DFT results

magnesium metastannate (Cmcm)
functional: r2SCAN
onset of strong absorption (10 per μm): 4.458 eV
reflectance at 589 nm: 10.78 %
refractive index at 589 nm: 1.978
extinction coefficient at 589 nm: 0.000
refractive index at 193 nm: 2.150
extinction coefficient at 193 nm: 0.479

reidite (zirconium silicate) (I41/a)
functional: PBEsol
onset of strong absorption (10 per μm): 4.441 eV
reflectance at 589 nm: 14.28 %
refractive index at 589 nm: 2.215
extinction coefficient at 589 nm: 0.000
refractive index at 193 nm: 2.777
extinction coefficient at 193 nm: 0.648
observed: ZrSiO4 (zircon, I41/amd): refractive index = 1.92 (visible light)

aluminum antimonide (P42/mnm)
functional: PBEsol
onset of strong absorption (10 per μm): 2.095 eV
reflectance at 589 nm: 41.47 %
refractive index at 589 nm: 4.563
extinction coefficient at 589 nm: 0.484
refractive index at 193 nm: 0.684
extinction coefficient at 193 nm: 2.206
observed: AlSb (cubic, F-43m): refractive index = 3.2 (at 5000 nm)

KCuC2 (P42/mmc)
functional: HSE06
onset of strong absorption (10 per μm): 3.631 eV
reflectance at 589 nm: 8.936 %
refractive index at 589 nm: 1.853
extinction coefficient at 589 nm: 0.000
refractive index at 193 nm: 1.383
extinction coefficient at 193 nm: 0.535

CaZnP (C2/m)
functional: PBEsol
onset of strong absorption (10 per μm): 1.735 eV
reflectance at 589 nm: 45.10 %
refractive index at 589 nm: 4.764
extinction coefficient at 589 nm: 1.220
refractive index at 193 nm: 1.177
extinction coefficient at 193 nm: 1.853

CdCN2 (R-3m)
functional: BEEF-vdW
onset of strong absorption (10 per μm): 3.674 eV
reflectance at 589 nm: 15.07 %
refractive index at 589 nm: 2.269
extinction coefficient at 589 nm: 0.000
refractive index at 193 nm: 2.170
extinction coefficient at 193 nm: 1.046

PbSeS (P2/m), 1/1 superlattice
functional: GW (G₀W₀@HSE06)
onset of strong absorption (10 per μm): 1.764 eV
reflectance at 589 nm: 28.51 %
refractive index at 589 nm: 3.003
extinction coefficient at 589 nm: 0.882
refractive index at 193 nm: 1.550
extinction coefficient at 193 nm: 1.958

HfZrSSe3 (Pm)
functional: HSE06+D3(BJ)
onset of strong absorption (10 per μm): 2.124 eV
reflectance at 589 nm: 39.06 %
refractive index at 589 nm: 4.295
extinction coefficient at 589 nm: 0.396
refractive index at 193 nm: 2.350
extinction coefficient at 193 nm: 2.004

K2TaNbO6 (R3m), 1 + 1 superlattice
functional: RS-DDH
onset of strong absorption (10 per μm): 4.702 eV
reflectance at 589 nm: 13.57 %
refractive index at 589 nm: 2.167
extinction coefficient at 589 nm: 0.000
refractive index at 193 nm: 2.026
extinction coefficient at 193 nm: 1.352
observed: KTa0.5Nb0.5O3 (alloy): refractive index = 2.275 (film, at 488 nm)

Cd4SeTe3 (R3m)
functional: HSE06
onset of strong absorption (10 per μm): 2.678 eV
reflectance at 589 nm: 24.32 %
refractive index at 589 nm: 2.923
extinction coefficient at 589 nm: 0.242
refractive index at 193 nm: 1.799
extinction coefficient at 193 nm: 1.950

Cd4S2SeTe (I-4)
functional: HSE06
onset of strong absorption (10 per μm): 3.365 eV
reflectance at 589 nm: 18.39 %
refractive index at 589 nm: 2.475
extinction coefficient at 589 nm: 0.236
refractive index at 193 nm: 2.391
extinction coefficient at 193 nm: 1.767

ZnCdC2N4 (R-3m), 1/1 superlattice
functional: HSE03
onset of strong absorption (10 per μm): 4.995 eV
reflectance at 589 nm: 12.93 %
refractive index at 589 nm: 2.123
extinction coefficient at 589 nm: 0.000
refractive index at 193 nm: 2.082
extinction coefficient at 193 nm: 1.186

Zn4SeTe3 (R3m)
functional: HSE06
onset of strong absorption (10 per μm): 3.236 eV
reflectance at 589 nm: 25.07 %
refractive index at 589 nm: 2.998
extinction coefficient at 589 nm: 0.144
refractive index at 193 nm: 1.800
extinction coefficient at 193 nm: 2.637

B2AsP (P-4m2), 2/2 superlattice
functional: PBEsol
onset of strong absorption (10 per μm): 3.355 eV
reflectance at 589 nm: 29.68 %
refractive index at 589 nm: 3.393
extinction coefficient at 589 nm: 0.008
refractive index at 193 nm: 2.466
extinction coefficient at 193 nm: 3.646

Cs3Rb3TeSe5 (P31m), 1/1 superlattice
functional: HSE06
onset of strong absorption (10 per μm): 3.920 eV
reflectance at 589 nm: 10.94 %
refractive index at 589 nm: 1.988
extinction coefficient at 589 nm: 0.002
refractive index at 193 nm: 1.929
extinction coefficient at 193 nm: 1.591

cubic boron arsenide (F-43m)
functional: HSE06
onset of strong absorption (10 per μm): 4.199 eV
reflectance at 589 nm: 24.80 %
refractive index at 589 nm: 2.984
extinction coefficient at 589 nm: 0.000
refractive index at 193 nm: 4.863
extinction coefficient at 193 nm: 2.355
observed: refractive index = 3.29 (zincblende, 298 K)